Relaxed structures from a DFT study of Mg on Si's site at the Si core of the basal 30° Shockley partial in SiC (P63mc)

They can include metastable forms and reference structures, such as a clean host or a free molecule. Learned potentials proposed many of the starting structures, and made any amorphous part.

The defect in the dipole's cell (C448MgSi447, charge -2), relaxed in r2SCAN:
896
Lattice="19.1785 -20.1684 -0.681 18.2296 20.1684 0.7312 0 0 12.3107" pbc="T T T"
C 20.691 -0.313 0.018
Si 11.869 0.265 0.048
Si 17.147 0.311 0.035
Si 20.814 -2.2 0.138
C 15.394 -0.33 0.089
C 17.273 -17.955 0.183
Si 20.834 -17.333 0.19
C 20.889 -15.442 0.245
C 20.893 -5.356 0.245
Si 19.105 -4.729 0.231
C 19.045 -2.835 0.162
C 24.417 -2.826 0.195
Si 15.492 -2.219 0.195
Si 26.2 -2.108 0.206
C 15.555 -15.432 0.278
Si 19.112 -14.81 0.254
C 19.142 -12.913 0.287
C 24.502 -12.928 0.312
Si 15.584 -12.289 0.321
Si 20.924 -12.29 0.289
C 15.594 -10.402 0.323
C 20.932 -10.399 0.301
Si 17.369 -9.772 0.301
Si 22.713 -9.763 0.323
C 17.362 -7.878 0.284
C 22.704 -7.866 0.318
Si 15.583 -7.26 0.298
Si 20.918 -7.244 0.285
C 15.562 -5.375 0.272
Si 13.782 -4.756 0.312
Si 24.467 -4.701 0.283
C 13.741 -2.862 0.277
Si 10.25 -2.319 0.337
C 13.808 -12.9 0.361
C 10.257 -10.386 0.426
C 26.287 -10.406 0.384
Si 12.037 -9.775 0.374
Si 28.07 -9.768 0.45
C 12.033 -7.89 0.356
Si 10.253 -7.287 0.417
Si 26.284 -7.209 0.392
C 10.249 -5.413 0.421
C 26.276 -5.307 0.36
C 28.065 -7.861 0.476
Si 8.479 -4.785 0.495
C 8.486 -2.906 0.535
C 31.674 -5.358 0.595
Si 29.89 -4.709 0.554
C 29.941 -2.839 0.633
Si 4.998 -2.222 0.649
Si 8.667 0.247 0.591
C 3.221 -2.844 0.663
Si 31.738 -2.178 0.691
C 5.075 -0.327 0.747
Si 3.326 0.312 0.774
Si 35.424 0.321 0.828
C 31.903 -0.289 0.864
Si 30.13 0.333 0.879
C 3.427 2.203 0.87
Si 7.051 2.787 0.936
Si 33.735 2.844 0.948
C 8.848 2.114 0.988
C 30.21 2.24 1.018
C 7.09 4.684 0.994
Si 5.303 5.338 0.962
Si 7.111 7.861 1.039
Si 28.467 2.947 1.124
Si 10.699 5.297 1.122
Si 32.014 5.372 1.061
C 10.69 7.21 1.123
C 28.5 4.835 1.183
Si 26.716 5.414 1.238
C 26.71 7.302 1.234
Si 12.473 7.853 1.206
Si 28.49 7.903 1.172
C 12.465 9.751 1.215
Si 24.927 10.398 1.227
C 24.928 12.282 1.223
Si 12.472 12.923 1.247
C 24.983 2.258 1.321
C 12.497 4.683 1.259
C 23.175 4.758 1.326
Si 16.079 5.349 1.329
Si 21.405 5.372 1.346
C 16.052 7.245 1.284
C 21.381 7.267 1.311
Si 17.829 7.876 1.305
Si 23.153 7.898 1.285
C 17.818 9.765 1.292
C 23.148 9.78 1.267
Si 14.249 10.39 1.261
Si 19.597 10.399 1.293
C 14.254 12.288 1.281
C 19.603 12.293 1.299
Si 17.827 12.916 1.307
Si 23.158 12.908 1.269
C 17.853 14.805 1.337
C 23.174 14.792 1.3
Si 16.079 15.441 1.335
Si 21.409 15.431 1.335
Si 25.067 0.348 1.431
C 14.34 2.189 1.425
C 19.703 2.216 1.434
Si 12.525 2.786 1.355
Si 17.92 2.836 1.431
Si 23.226 2.863 1.375
C 17.864 4.726 1.361
C 16.135 17.334 1.394
Si 17.921 17.965 1.412
C 23.312 -0.295 1.544
Si 19.804 0.319 1.543
C 18.01 19.86 1.489
C 18.053 -0.322 1.581
Si 14.453 0.298 1.603
C 19.934 -17.959 1.715
Si 18.165 -17.329 1.731
C 16.39 -2.846 1.734
C 21.718 -2.826 1.701
Si 18.149 -2.21 1.69
Si 23.494 -2.178 1.689
C 12.662 -0.352 1.695
C 18.218 -15.438 1.788
Si 16.445 -14.806 1.817
Si 21.792 -14.815 1.794
C 21.819 -12.917 1.826
Si 18.251 -12.29 1.831
Si 23.606 -12.294 1.849
C 18.26 -10.401 1.838
Si 20.038 -9.768 1.838
C 14.696 -7.878 1.846
C 20.03 -7.873 1.825
Si 18.248 -7.252 1.817
C 18.224 -5.365 1.782
C 23.574 -5.347 1.824
Si 16.441 -4.739 1.794
Si 21.78 -4.718 1.778
C 27.187 -2.74 1.825
Si 12.828 -2.234 1.808
C 16.473 -12.911 1.851
Si 12.927 -12.272 1.912
C 12.931 -10.392 1.905
C 23.609 -10.398 1.869
Si 14.703 -9.77 1.865
Si 25.393 -9.759 1.913
C 25.386 -7.852 1.921
Si 12.914 -7.267 1.883
Si 23.595 -7.233 1.863
C 12.894 -5.378 1.867
Si 11.114 -4.759 1.943
Si 27.182 -4.655 1.906
Si 9.364 -9.775 1.974
C 9.362 -7.896 1.962
Si 7.589 -7.277 2.022
Si 28.961 -7.228 2.035
C 7.598 -5.4 2.045
C 11.067 -2.831 1.951
C 28.966 -5.336 2.055
Si 5.838 -4.75 2.104
Si 7.665 -2.26 2.116
Si 29.016 -2.152 2.132
Si 32.581 -4.719 2.154
C 5.877 -2.856 2.162
C 32.644 -2.829 2.22
Si 2.347 -2.208 2.213
C 7.828 -0.367 2.194
Si 34.434 -2.198 2.261
C 2.423 -0.313 2.29
Si 0.668 0.319 2.311
Si 6.026 0.287 2.275
C 29.163 -0.265 2.407
C 34.55 -0.305 2.362
Si 32.793 0.334 2.387
C 6.127 2.174 2.442
Si 4.344 2.82 2.426
C 32.857 2.225 2.489
Si 31.095 2.861 2.543
C 4.395 4.713 2.485
Si 9.782 2.727 2.619
C 9.791 4.645 2.625
C 31.133 4.757 2.609
Si 8.001 5.309 2.558
C 8.008 7.22 2.584
C 27.592 2.378 2.691
Si 29.378 5.433 2.686
C 29.384 7.312 2.705
Si 9.792 7.85 2.652
C 9.787 9.752 2.679
Si 11.569 10.393 2.745
Si 25.836 2.92 2.817
C 25.822 4.799 2.801
Si 13.396 5.329 2.8
Si 24.054 5.397 2.846
C 13.375 7.23 2.76
C 24.041 7.286 2.822
Si 15.155 7.866 2.811
Si 20.495 7.883 2.848
Si 25.82 7.901 2.776
C 15.144 9.758 2.807
C 20.485 9.771 2.831
C 25.815 9.78 2.759
Si 16.926 10.395 2.829
Si 22.263 10.402 2.81
C 11.568 12.296 2.771
C 16.932 12.29 2.841
C 22.267 12.292 2.811
Si 15.152 12.917 2.829
Si 20.495 12.915 2.838
C 11.607 2.135 2.897
C 22.351 2.231 2.94
C 15.19 4.713 2.869
C 20.525 4.737 2.898
Si 18.747 5.36 2.893
C 18.72 7.256 2.852
C 15.18 14.806 2.859
C 20.517 14.802 2.868
Si 18.748 15.437 2.885
C 18.797 17.331 2.942
C 25.932 -0.286 2.984
Si 27.583 0.554 3.044
C 17.035 2.206 2.98
Si 15.24 2.824 2.953
Si 20.578 2.846 2.959
C 15.401 -0.334 3.135
C 20.688 -0.312 3.107
Si 17.149 0.31 3.094
Si 22.439 0.333 3.057
C 19.045 -2.835 3.244
Si 20.813 -2.199 3.22
C 17.276 -17.955 3.263
Si 20.836 -17.333 3.266
C 20.89 -15.442 3.322
Si 19.113 -14.809 3.332
C 15.562 -5.375 3.347
C 20.892 -5.356 3.325
Si 19.104 -4.728 3.311
C 13.741 -2.866 3.334
C 24.423 -2.805 3.269
Si 15.491 -2.223 3.261
Si 26.204 -2.134 3.277
Si 11.792 0.254 3.296
C 15.559 -15.431 3.357
C 13.81 -12.9 3.439
C 19.143 -12.913 3.365
C 24.5 -12.925 3.39
Si 15.586 -12.288 3.398
Si 20.925 -12.29 3.366
C 15.594 -10.401 3.398
C 20.932 -10.399 3.379
Si 17.369 -9.772 3.378
Si 22.713 -9.764 3.402
C 12.033 -7.89 3.433
C 17.362 -7.879 3.361
C 22.704 -7.866 3.399
Si 15.583 -7.261 3.376
Si 20.918 -7.244 3.364
C 26.276 -5.305 3.44
Si 13.783 -4.758 3.385
Si 24.47 -4.696 3.359
C 10.256 -10.385 3.505
C 26.287 -10.407 3.462
Si 12.037 -9.774 3.45
Si 28.069 -9.769 3.529
Si 10.252 -7.287 3.485
Si 26.283 -7.21 3.471
C 10.248 -5.415 3.492
C 28.064 -7.863 3.556
Si 8.476 -4.791 3.584
Si 29.891 -4.697 3.617
C 8.474 -2.917 3.645
Si 10.229 -2.317 3.598
C 31.672 -5.353 3.671
C 3.222 -2.844 3.735
C 29.94 -2.804 3.675
Si 5 -2.221 3.718
Si 31.753 -2.189 3.757
C 5.086 -0.327 3.79
Si 3.331 0.312 3.831
Si 8.594 0.262 3.84
C 31.889 -0.295 3.9
Si 35.431 0.322 3.911
C 3.43 2.202 3.944
Si 30.142 0.345 3.956
Si 7.036 2.803 4.021
Si 33.74 2.847 4.03
Si 5.299 5.343 4.04
C 8.813 2.138 4.085
C 30.207 2.245 4.087
C 7.082 4.694 4.074
Si 32.019 5.374 4.14
Si 7.111 7.86 4.117
C 10.218 -0.507 4.16
Si 28.48 2.971 4.204
C 28.496 4.833 4.238
Si 10.7 5.297 4.196
C 10.691 7.21 4.2
C 12.503 4.688 4.33
Si 26.714 5.416 4.318
C 26.711 7.3 4.31
Si 12.473 7.853 4.283
Si 28.491 7.907 4.251
C 12.465 9.751 4.293
C 23.149 9.777 4.344
Si 14.248 10.391 4.339
Si 24.928 10.398 4.305
C 24.929 12.283 4.3
Si 12.47 12.925 4.323
Si 23.159 12.908 4.345
C 24.996 2.253 4.4
Si 12.538 2.796 4.427
C 17.862 4.725 4.44
C 23.182 4.754 4.404
Si 16.077 5.348 4.408
Si 21.408 5.371 4.423
C 16.051 7.245 4.362
C 21.384 7.265 4.389
Si 17.828 7.875 4.383
Si 23.157 7.894 4.363
C 17.817 9.765 4.37
Si 19.597 10.399 4.371
C 14.253 12.29 4.358
C 19.603 12.293 4.377
Si 17.827 12.916 4.385
C 17.854 14.804 4.415
C 23.174 14.793 4.373
Si 16.08 15.44 4.413
Si 21.41 15.431 4.41
Si 25.077 0.351 4.53
C 14.356 2.191 4.497
C 19.699 2.216 4.514
Si 17.916 2.835 4.51
Si 23.226 2.862 4.455
C 16.138 17.333 4.474
Si 17.923 17.965 4.492
C 23.339 -0.297 4.618
Si 19.795 0.319 4.625
C 18.014 19.859 4.572
C 18.035 -0.32 4.662
Si 14.536 0.297 4.665
C 19.939 -17.959 4.792
Si 18.169 -17.329 4.81
C 16.38 -2.842 4.814
C 21.726 -2.823 4.779
Si 18.142 -2.208 4.769
Si 23.503 -2.179 4.775
C 12.846 -0.366 4.752
C 18.22 -15.438 4.866
Si 16.447 -14.804 4.896
Si 21.789 -14.811 4.872
C 16.474 -12.909 4.929
C 21.818 -12.914 4.904
Si 18.252 -12.29 4.909
Si 23.606 -12.294 4.928
C 18.26 -10.401 4.916
C 23.61 -10.399 4.947
Si 14.707 -9.777 4.943
Si 20.038 -9.767 4.916
C 14.706 -7.892 4.924
C 20.029 -7.872 4.904
Si 18.246 -7.252 4.895
Si 23.597 -7.229 4.941
C 12.927 -5.418 4.945
C 18.22 -5.364 4.861
C 23.579 -5.337 4.902
Si 16.436 -4.737 4.873
Si 21.782 -4.716 4.857
C 27.205 -2.723 4.9
Si 12.873 -2.261 4.882
Si 12.925 -12.275 4.988
C 12.93 -10.393 4.982
Si 25.393 -9.759 4.992
C 9.364 -7.888 5.04
C 25.386 -7.851 4.999
Si 12.93 -7.287 4.961
Si 11.154 -4.838 5.018
Si 27.189 -4.65 4.983
C 11.167 -3.008 5.02
Si 9.366 -9.771 5.053
Si 7.588 -7.279 5.101
Si 28.963 -7.223 5.11
C 7.59 -5.404 5.125
C 28.973 -5.323 5.126
Si 5.828 -4.756 5.182
Si 32.579 -4.72 5.233
C 5.844 -2.869 5.242
Si 7.602 -2.251 5.198
Si 29.056 -2.157 5.213
C 32.636 -2.826 5.296
Si 2.355 -2.208 5.291
Si 34.432 -2.199 5.337
C 7.615 -0.358 5.295
C 2.446 -0.313 5.367
C 34.532 -0.305 5.432
Si 0.682 0.318 5.388
Si 5.929 0.303 5.367
Si 27.643 0.549 5.414
C 29.288 -0.293 5.5
Si 32.769 0.331 5.463
C 6.102 2.188 5.523
Si 4.333 2.832 5.507
C 32.851 2.222 5.561
Si 31.092 2.86 5.631
C 4.389 4.72 5.563
Si 8.003 5.31 5.635
Si 9.8 2.74 5.687
C 9.797 4.652 5.702
C 31.131 4.754 5.683
C 8.008 7.22 5.662
Si 9.793 7.849 5.73
C 27.625 2.371 5.766
Si 29.374 5.421 5.768
C 13.374 7.228 5.839
C 29.381 7.302 5.778
C 9.787 9.752 5.757
C 25.816 9.781 5.836
Si 11.569 10.394 5.822
C 11.569 12.298 5.848
C 10.244 -0.515 5.9
Si 25.857 2.912 5.908
C 15.188 4.713 5.95
C 25.831 4.791 5.878
Si 13.394 5.326 5.881
Si 24.06 5.393 5.926
C 18.721 7.255 5.929
C 24.044 7.283 5.9
Si 15.154 7.865 5.889
Si 20.496 7.883 5.925
Si 25.822 7.901 5.856
C 15.143 9.758 5.884
C 20.486 9.771 5.908
Si 16.925 10.394 5.906
Si 22.263 10.402 5.887
C 16.932 12.291 5.919
C 22.268 12.293 5.888
Si 15.151 12.917 5.907
Si 20.496 12.915 5.916
C 15.179 14.807 5.937
C 20.519 14.803 5.946
C 11.637 2.154 5.957
C 22.354 2.231 6.015
Si 15.236 2.823 6.034
Si 20.58 2.846 6.036
C 20.527 4.736 5.974
Si 18.748 5.36 5.97
Si 18.75 15.437 5.963
C 18.802 17.331 6.02
C 26.063 -0.244 6.08
Si 22.456 0.335 6.139
C 17.033 2.206 6.062
C 15.392 -0.33 6.246
C 20.7 -0.31 6.178
Si 11.868 0.265 6.203
Si 17.144 0.311 6.192
C 17.275 -17.954 6.337
Si 20.835 -17.332 6.346
C 19.048 -2.833 6.318
C 24.448 -2.786 6.346
Si 20.817 -2.197 6.297
C 15.557 -15.431 6.432
C 20.889 -15.442 6.401
Si 19.113 -14.809 6.411
C 19.142 -12.913 6.443
Si 20.925 -12.29 6.445
C 17.361 -7.879 6.44
Si 20.918 -7.242 6.441
C 15.561 -5.375 6.428
C 20.894 -5.353 6.402
Si 19.105 -4.727 6.388
Si 24.48 -4.685 6.437
C 13.74 -2.862 6.432
Si 15.491 -2.219 6.351
Si 26.242 -2.111 6.37
C 13.809 -12.901 6.515
C 24.502 -12.928 6.468
Si 15.585 -12.289 6.477
C 15.593 -10.402 6.479
C 20.932 -10.399 6.457
C 26.288 -10.406 6.539
Si 12.036 -9.775 6.53
Si 17.369 -9.772 6.456
Si 22.714 -9.762 6.479
C 12.033 -7.891 6.511
C 22.704 -7.863 6.475
Si 15.582 -7.261 6.454
Si 26.284 -7.208 6.547
C 26.281 -5.301 6.515
Si 13.782 -4.756 6.468
Si 10.249 -2.318 6.493
C 10.256 -10.387 6.581
Si 28.07 -9.767 6.605
C 28.066 -7.859 6.63
Si 10.252 -7.286 6.572
C 10.249 -5.413 6.577
C 31.674 -5.354 6.749
Si 8.479 -4.785 6.651
Si 29.892 -4.699 6.699
C 8.486 -2.906 6.69
Si 8.667 0.247 6.746
C 3.221 -2.844 6.819
C 29.942 -2.812 6.757
Si 4.998 -2.222 6.804
Si 31.751 -2.184 6.844
C 5.076 -0.327 6.902
Si 3.327 0.312 6.93
C 31.883 -0.293 6.986
Si 30.121 0.347 7.05
Si 35.429 0.322 6.982
C 3.428 2.203 7.026
C 8.848 2.114 7.144
Si 7.051 2.787 7.092
Si 33.739 2.847 7.106
C 7.091 4.684 7.15
Si 5.303 5.338 7.117
C 30.21 2.243 7.169
Si 32.016 5.372 7.22
Si 7.112 7.861 7.195
Si 28.473 2.934 7.293
C 28.496 4.815 7.313
Si 10.698 5.297 7.277
C 10.69 7.21 7.279
Si 28.49 7.904 7.327
C 12.497 4.683 7.415
Si 26.718 5.408 7.401
C 16.052 7.246 7.439
C 26.711 7.296 7.388
Si 12.473 7.854 7.361
Si 23.157 7.894 7.441
C 12.465 9.752 7.371
C 17.818 9.765 7.448
C 23.149 9.777 7.421
Si 14.248 10.391 7.416
Si 19.597 10.399 7.448
Si 24.927 10.397 7.383
C 14.253 12.289 7.436
C 24.928 12.282 7.378
Si 12.471 12.925 7.402
Si 23.158 12.908 7.424
C 24.997 2.26 7.472
Si 12.525 2.786 7.511
Si 23.23 2.861 7.532
C 17.864 4.726 7.516
C 23.183 4.754 7.481
Si 16.079 5.349 7.485
Si 21.409 5.37 7.501
C 21.384 7.265 7.466
Si 17.829 7.876 7.46
C 19.603 12.293 7.454
Si 17.827 12.916 7.462
C 17.853 14.805 7.492
C 23.174 14.792 7.455
Si 16.079 15.44 7.491
Si 21.409 15.431 7.491
C 16.136 17.334 7.549
Si 25.148 0.368 7.613
C 14.339 2.19 7.58
C 19.703 2.216 7.59
Si 17.92 2.836 7.587
Si 17.922 17.965 7.567
C 18.013 19.86 7.642
C 18.055 -0.321 7.735
C 23.375 -0.285 7.68
Si 19.806 0.32 7.699
Si 18.15 -2.209 7.845
Si 14.452 0.298 7.758
C 19.933 -17.959 7.87
Si 18.165 -17.329 7.888
C 18.217 -15.438 7.943
Si 21.792 -14.815 7.949
C 18.224 -5.364 7.938
Si 16.441 -4.739 7.949
Si 21.786 -4.712 7.933
C 16.391 -2.846 7.89
C 21.734 -2.817 7.853
Si 23.517 -2.167 7.852
C 12.661 -0.352 7.851
Si 16.444 -14.807 7.974
C 16.473 -12.912 8.007
C 21.82 -12.916 7.981
Si 18.251 -12.29 7.987
Si 23.606 -12.293 8.004
C 18.26 -10.401 7.994
C 23.61 -10.398 8.023
Si 14.702 -9.772 8.021
Si 20.038 -9.768 7.993
C 14.695 -7.879 8.002
C 20.029 -7.872 7.981
Si 12.913 -7.267 8.038
Si 18.248 -7.252 7.972
Si 23.598 -7.226 8.017
C 12.894 -5.379 8.023
C 23.582 -5.334 7.975
C 27.201 -2.732 7.981
Si 12.828 -2.234 7.964
Si 12.924 -12.277 8.065
C 12.929 -10.395 8.06
Si 9.365 -9.777 8.13
Si 25.394 -9.758 8.069
C 9.362 -7.897 8.117
C 25.387 -7.849 8.076
Si 11.114 -4.759 8.099
Si 27.189 -4.65 8.064
C 11.066 -2.832 8.106
Si 7.589 -7.278 8.177
Si 28.963 -7.223 8.188
C 7.598 -5.4 8.2
C 28.972 -5.329 8.202
Si 5.838 -4.75 8.259
Si 32.58 -4.718 8.312
C 5.877 -2.856 8.317
Si 7.665 -2.26 8.272
Si 29.035 -2.145 8.289
C 7.828 -0.367 8.35
C 32.64 -2.827 8.374
Si 2.346 -2.208 8.369
Si 34.432 -2.197 8.414
C 2.423 -0.313 8.446
Si 6.026 0.287 8.431
C 29.21 -0.283 8.526
C 34.545 -0.304 8.503
Si 0.667 0.319 8.467
Si 32.783 0.333 8.534
C 6.127 2.174 8.598
C 32.855 2.226 8.636
Si 4.344 2.82 8.582
C 4.396 4.713 8.64
Si 31.089 2.857 8.714
Si 8.001 5.31 8.713
C 8.008 7.22 8.739
C 27.591 2.401 8.816
Si 9.781 2.727 8.775
C 9.791 4.645 8.78
C 31.13 4.754 8.76
Si 29.369 5.417 8.843
Si 9.793 7.851 8.807
C 9.787 9.753 8.834
C 13.375 7.23 8.916
C 29.38 7.303 8.852
Si 25.82 7.899 8.934
C 25.815 9.779 8.913
Si 11.569 10.394 8.9
C 11.569 12.297 8.926
Si 25.847 2.923 8.981
C 15.19 4.713 9.024
C 25.822 4.801 8.959
Si 13.396 5.329 8.956
Si 18.748 5.36 9.047
Si 24.056 5.397 9.007
C 18.72 7.255 9.006
C 24.041 7.286 8.978
Si 15.155 7.866 8.966
Si 20.495 7.883 9.003
C 15.144 9.758 8.962
C 20.485 9.771 8.985
Si 16.926 10.395 8.984
Si 22.263 10.402 8.964
C 16.932 12.291 8.996
C 22.267 12.292 8.965
Si 15.152 12.917 8.985
Si 20.495 12.915 8.994
C 15.18 14.807 9.014
C 20.516 14.802 9.024
Si 18.747 15.437 9.041
C 11.607 2.135 9.053
C 17.035 2.206 9.134
C 22.358 2.231 9.092
Si 15.24 2.824 9.108
Si 20.584 2.845 9.113
C 20.526 4.736 9.052
C 18.796 17.331 9.098
C 20.703 -0.309 9.249
C 25.994 -0.271 9.167
Si 17.149 0.31 9.248
Si 22.464 0.334 9.206
Si 27.674 0.581 9.21
C 15.401 -0.334 9.289
C 17.272 -17.956 9.417
Si 20.835 -17.333 9.422
C 19.049 -2.833 9.396
C 24.437 -2.795 9.426
Si 15.491 -2.222 9.415
Si 20.82 -2.196 9.373
C 15.554 -15.433 9.512
C 20.889 -15.442 9.478
Si 19.112 -14.81 9.488
C 19.142 -12.913 9.52
C 24.5 -12.925 9.545
Si 20.925 -12.29 9.522
C 20.932 -10.399 9.534
Si 17.368 -9.772 9.533
C 17.362 -7.879 9.516
C 22.704 -7.865 9.55
Si 15.583 -7.261 9.531
Si 20.919 -7.243 9.517
C 15.562 -5.375 9.502
C 20.895 -5.354 9.477
Si 13.783 -4.758 9.54
Si 19.106 -4.727 9.465
Si 24.477 -4.688 9.516
C 13.741 -2.867 9.489
Si 26.228 -2.12 9.452
Si 11.792 0.255 9.452
C 13.807 -12.902 9.594
Si 15.583 -12.29 9.553
C 15.593 -10.403 9.553
C 26.288 -10.406 9.617
Si 12.036 -9.776 9.606
Si 22.713 -9.763 9.555
C 12.033 -7.891 9.588
Si 10.253 -7.288 9.64
Si 26.285 -7.206 9.626
C 10.248 -5.415 9.647
C 26.28 -5.302 9.595
C 10.257 -10.388 9.66
Si 28.07 -9.766 9.683
C 28.066 -7.859 9.709
Si 8.476 -4.791 9.739
C 31.674 -5.356 9.826
Si 29.893 -4.699 9.771
C 8.474 -2.917 9.801
C 29.943 -2.821 9.82
Si 10.229 -2.317 9.753
C 3.221 -2.844 9.89
Si 4.999 -2.221 9.873
Si 31.745 -2.17 9.916
C 5.085 -0.327 9.945
C 31.9 -0.284 10.033
Si 3.33 0.312 9.986
Si 8.594 0.262 9.996
Si 30.102 0.332 10.125
Si 35.421 0.321 10.064
C 3.43 2.202 10.1
C 8.813 2.138 10.24
C 30.203 2.241 10.243
Si 7.036 2.803 10.177
Si 33.734 2.843 10.184
C 7.083 4.694 10.229
Si 5.3 5.343 10.196
C 10.218 -0.507 10.315
Si 32.012 5.37 10.297
Si 7.111 7.861 10.272
Si 28.452 2.923 10.386
C 28.496 4.828 10.384
Si 10.7 5.297 10.352
C 10.691 7.21 10.355
Si 12.473 7.853 10.438
Si 28.489 7.9 10.405
C 12.465 9.751 10.448
C 12.503 4.688 10.486
Si 26.717 5.411 10.481
C 16.051 7.245 10.517
C 21.382 7.266 10.544
C 26.709 7.301 10.466
Si 17.828 7.875 10.538
Si 23.154 7.898 10.519
C 17.817 9.765 10.525
C 23.148 9.78 10.498
Si 14.249 10.391 10.494
Si 19.597 10.399 10.525
Si 24.928 10.398 10.46
C 14.254 12.289 10.514
C 19.603 12.293 10.532
C 24.929 12.283 10.454
Si 12.472 12.925 10.48
Si 17.826 12.916 10.54
Si 23.159 12.908 10.5
C 23.174 14.793 10.528
C 25 2.254 10.557
Si 12.538 2.796 10.582
Si 23.237 2.86 10.612
C 17.863 4.725 10.594
C 23.178 4.756 10.559
Si 16.077 5.348 10.562
Si 21.408 5.37 10.578
C 17.852 14.805 10.571
Si 16.078 15.442 10.569
Si 21.409 15.431 10.566
C 16.132 17.335 10.629
Si 17.919 17.965 10.647
Si 25.102 0.344 10.725
C 14.356 2.191 10.652
C 19.701 2.215 10.666
Si 17.918 2.834 10.664
C 18.008 19.86 10.726
C 18.039 -0.32 10.812
C 23.335 -0.293 10.759
Si 14.537 0.297 10.82
Si 19.8 0.319 10.773
C 19.937 -17.959 10.948
C 21.726 -2.824 10.931
Si 18.144 -2.209 10.922
Si 23.506 -2.175 10.933
C 12.847 -0.366 10.907
Si 18.166 -17.33 10.964
C 18.218 -15.439 11.021
Si 21.789 -14.811 11.027
Si 18.246 -7.252 11.049
C 18.221 -5.364 11.015
Si 16.437 -4.737 11.027
Si 21.784 -4.716 11.01
C 16.381 -2.842 10.967
Si 12.874 -2.261 11.037
Si 16.444 -14.807 11.05
C 16.472 -12.91 11.084
C 21.818 -12.914 11.059
Si 12.922 -12.277 11.144
Si 18.25 -12.29 11.064
Si 23.605 -12.294 11.083
C 12.929 -10.394 11.138
C 18.26 -10.401 11.071
C 23.61 -10.399 11.101
Si 14.706 -9.778 11.098
Si 20.038 -9.768 11.07
Si 25.393 -9.759 11.146
C 14.706 -7.892 11.079
C 20.029 -7.872 11.058
Si 12.93 -7.287 11.116
Si 23.597 -7.232 11.092
C 12.927 -5.418 11.1
C 23.577 -5.345 11.05
Si 27.188 -4.64 11.143
C 27.205 -2.722 11.062
Si 9.366 -9.773 11.207
C 9.365 -7.889 11.195
C 25.387 -7.852 11.153
Si 11.154 -4.838 11.173
C 11.167 -3.008 11.176
Si 7.588 -7.279 11.256
Si 28.963 -7.22 11.266
C 7.59 -5.405 11.28
C 28.974 -5.324 11.284
Si 5.828 -4.757 11.338
Si 32.575 -4.716 11.389
C 5.844 -2.869 11.397
Si 7.602 -2.252 11.353
Si 2.354 -2.208 11.446
Si 29.091 -2.155 11.38
C 7.615 -0.358 11.45
C 32.628 -2.822 11.454
Si 34.424 -2.196 11.494
C 2.442 -0.313 11.521
Si 0.677 0.318 11.543
Si 5.929 0.303 11.522
C 34.528 -0.304 11.59
Si 32.756 0.327 11.614
C 29.497 -0.415 11.656
C 6.102 2.188 11.678
C 32.847 2.221 11.717
Si 4.333 2.832 11.662
C 4.389 4.72 11.718
Mg 27.681 0.481 11.798
Si 9.8 2.74 11.842
Si 31.082 2.854 11.78
C 31.126 4.753 11.841
Si 8.003 5.311 11.79
C 8.008 7.221 11.817
C 27.606 2.515 11.947
C 9.797 4.652 11.857
Si 29.363 5.412 11.92
C 29.379 7.3 11.935
Si 9.793 7.849 11.885
C 9.787 9.752 11.912
C 25.806 4.817 12.036
Si 13.394 5.326 12.036
C 13.374 7.228 11.994
Si 15.154 7.865 12.044
Si 25.819 7.901 12.01
C 15.144 9.757 12.039
C 25.815 9.782 11.992
Si 11.569 10.394 11.978
Si 22.263 10.403 12.043
C 11.569 12.297 12.004
C 22.268 12.294 12.044
C 10.244 -0.515 12.055
C 11.638 2.154 12.112
Si 25.869 2.926 12.065
C 15.189 4.712 12.105
C 20.525 4.737 12.129
Si 18.748 5.36 12.125
Si 24.052 5.405 12.081
C 18.72 7.256 12.084
C 24.036 7.294 12.056
Si 20.495 7.884 12.08
C 20.485 9.772 12.063
Si 16.925 10.395 12.062
C 16.931 12.291 12.074
Si 15.151 12.918 12.062
Si 20.495 12.916 12.071
C 15.177 14.809 12.092
C 20.518 14.803 12.101
Si 18.749 15.438 12.118
C 17.034 2.206 12.216
C 22.352 2.229 12.169
Si 15.237 2.822 12.188
Si 20.581 2.845 12.19
C 18.8 17.331 12.175
C 25.871 -0.323 12.28
Si 22.446 0.33 12.286
